First-principles data

With DFT (r2SCAN), we obtain for Ca$_{2}$V$_{2}$O$_{7}$ in P-1, no. 2 (+3% uniaxial strain along [010]) a d$_{max}$ from V to its first coordination shell of 2.053 Å and a mean ε$_{trans}$ of -0.436 %.

Calculations on V$_{5}$Ru in Cmmm, no. 65 (+1.5% biaxial strain in the (100) plane) with DFT (r2SCAN) yield a d$_{max}$ from V to its first coordination shell of 3.054 Å and a strain along the (100) plane normal of -1.916 %.

Calculations on ZnV$_{2}$O$_{6}$ in Amm2, no. 38 (+1% biaxial strain in the (001) plane) with DFT (r2SCAN) yield a d$_{max}$ from V to its first coordination shell of 1.845 Å and a strain along the (001) plane normal of -1.024 %.

Calculations on VSi2 in Fddd (-1% biaxial strain in the (100) plane) with DFT (r2SCAN) yield a d$_{max}$ from V to its first coordination shell of 2.669 Å and a strain along the (100) plane normal of 0.348 %.

Calculations on VGa in Cmcm, no. 63 (+1.5% biaxial strain in the (001) plane) with DFT (r2SCAN) yield a d$_{max}$ from V to its first coordination shell of 2.886 Å and a strain along the (001) plane normal of -1.523 %.

Calculations on V2Ni in Fmmm (+2% biaxial strain in the (010) plane) with DFT (r2SCAN) yield a d$_{max}$ from V to its first coordination shell of 2.836 Å and a strain along the (010) plane normal of -2.430 %.

Calculations on NbVO$_{5}$ in Ama2, no. 40 (+2.4% biaxial strain in the (001) plane) with DFT (r2SCAN) yield a d$_{max}$ from V to its first coordination shell of 1.707 Å and a strain along the (001) plane normal of -4.415 %.

With DFT (r2SCAN), we obtain for V2B3 in Cmcm (+3% uniaxial strain along [100]) a d$_{max}$ from V to its first coordination shell of 2.381 Å and a mean ε$_{trans}$ of -0.503 %.

With hybrid DFT (HSE06), we obtain for MgLiVO$_{4}$ in Cmcm, no. 63 a d$_{max}$ from V to its first coordination shell of 1.737 Å.